When hexafluoroacetylacetone (enol) adsorbed on methylated amorphous SiO2 (a model of SiOCH), with 2.8 Si-CH3 and 1.4 OH per nm² (1.45 nm² cell) is calculated with optB88-vdW//r2SCAN+rVV10 (remark: not checked against measurements; one patch of a glass that a learned potential made; the slab may have a lower form), the molecular adsorption energy (negative if bound) is -1.03 eV.